Cs2VF4 (I4/mmm), (100) surface, 8.5 Å film
functional: HSE03
remark: not the ground state
ionization potential: 2.44 eV

trigonal Mg2SeI2 (P-3m1), sheet, 2L
functional: HSE06+D3
ionization potential: 6.74 eV

trigonal HfMo2O8 (hafnium molybdate) (P-3m1), sheet, 1 ML
functional: MS0
ionization potential: 9.10 eV

monoclinic InAl3P4 (Cm), (0 1 0)-oriented surface, 9.8-Å-thick slab
functional: DFT (LDA)
ionization potential: 5.76 eV

ScAgP2Se6, sheet
functional: TM
ionization potential: 5.77 eV

orthorhombic BiMnO3 (bismuth manganese trioxide) (Pnma), (0 0 1)-oriented surface, 10.8-Å-thick slab
functional: hybrid DFT (HSE06)
ionization potential: 5.66 eV

rhombohedral Cd2Zn3Se5 (R3m), (11-20)-oriented surface, 8.2-Å-thick slab
functional: SOGGA
ionization potential: 5.65 eV

rhombohedral KBiSeTe (R3m), (11-20)-oriented surface, 4.4-Å-thick slab
functional: hybrid DFT (HSE06)
ionization potential: 4.89 eV

Pb2SnS3, (100) film, ~8 Å thick ({110} of the parent cubic lattice)
functional: vdW-DF3-opt1
ionization potential: 4.74 eV

tetragonal CsK2OsO4 (I-4m2), (1 0 0)-oriented surface, 9.6-Å-thick slab
functional: DFT (r2SCAN)
ionization potential: 3.26 eV

hexagonal RuO3 (ruthenium(VI) oxide) (P6_322), (11-20)-oriented surface, 7.1-Å-thick slab
functional: HSE12
ionization potential: 7.38 eV

TeO2 (Fdd2), (010) surface, 13.2 Å film
functional: PBEsol+D3(BJ)
ionization potential: 5.39 eV

monoclinic BiSb3SeTe5 (Cm), sheet, 1 ML
functional: DFT (LDA)
remark: doubtful
ionization potential: 5.08 eV

orthorhombic In5AsSb4 (Imm2), (1 0 0)-oriented surface, 9.1-Å-thick slab
functional: HISS
ionization potential: 5.20 eV

monoclinic TlHfS2Cl (P2_1/m), (1 0 0)-oriented surface, 16.0-Å-thick slab
functional: revTPSS
ionization potential: 5.72 eV

Li2SiO3 (Cmc21), (110) surface, 14.0 Å film
functional: DFT (r2SCAN)
ionization potential: 6.03 eV

orthorhombic RbSb (P2_12_12_1), (0 0 1)-oriented surface, 19.1-Å-thick slab
functional: hybrid DFT (HSE06)
ionization potential: 2.44 eV

monoclinic InSbSe (Pm), sheet, 2L
functional: PBEsol+D3
remark: doubtful
ionization potential: 4.71 eV

Ba4SbBr5 (C2/m), (110) surface, 9.5 Å film
functional: hybrid DFT (HSE06)
ionization potential: 4.26 eV

trigonal CdGeTeO6 (P312), (11-20)-oriented surface, 7.6-Å-thick slab
functional: DFT (r2SCAN)
ionization potential: 7.48 eV

orthorhombic ScSbTe3 (Pnma), (0 1 0)-oriented surface, 6.3-Å-thick slab
functional: DFT (r2SCAN)
ionization potential: 5.29 eV

tetragonal EuFCl (P4/nmm), (1 0 0)-oriented surface, 6.0-Å-thick slab
functional: HSEsol
ionization potential: 4.00 eV

cotunnite (lead dichloride), (1 1 0)-oriented surface, 7.2-Å-thick slab
functional: DFT (LDA)
ionization potential: 6.76 eV

chalcopyrite CuBSe2 (I-42d), (1 1 0)-oriented surface, 7.4-Å-thick slab
functional: DFT-PBEsol
ionization potential: 5.09 eV